Simulation summary

Within SCAN, cubic RhMnTiGe (F-43m, #216) is found to have an average electron effective mass of 3.26 m_0.
Within PBEsol, rhombohedral Al<sub>5</sub>Ga<sub>2</sub>As<sub>7</sub> (R3m, #160) is found to have an average electron effective mass of 0.08 m_0.
tetragonal AuRb<sub>3</sub>Br<sub>2</sub> (I4/mmm, #139) was studied in r2SCAN, where its average electron effective mass equals 0.53 m_0.
tetragonal Zn<sub>2</sub>SiO<sub>4</sub> (I-42m, #121) was studied in HLE17, where its average electron effective mass equals 0.42 m_0.
Within LDA, CaCdSn3O8 (Cm) is found to have an average electron effective mass of 0.28 m_0.
Within PBEsol, trigonal Al<sub>2</sub>BPAs<sub>2</sub> (P3m1, #156) is found to have an average electron effective mass of 0.17 m_0.
Within r2SCAN, tetragonal Ag<sub>2</sub>MgGeS<sub>4</sub> (I-4, #82) is found to have an average electron effective mass of 0.22 m_0.
Within PBEsol, monoclinic InLuF<sub>4</sub> (C2/c, #15) is found to have an average electron effective mass of 0.53 m_0.
ScAlWO6 (P-31c) was studied in PBEsol (remark: doubtful), where its average electron effective mass equals 1.10 m_0.
monoclinic CdAg<sub>2</sub>SiSeTe<sub>3</sub> (Cm, #8) was studied in HISS, where its average electron effective mass equals 0.14 m_0.
tetragonal Bi<sub>3</sub>O<sub>4</sub>Br (P4/mmm, #123) was studied in r2SCAN+D4, where its average electron effective mass equals 0.28 m_0.
triclinic Ga<sub>2</sub>MgTeSe<sub>3</sub> (P1, #1) was studied in r2SCAN, where its average electron effective mass equals 0.21 m_0.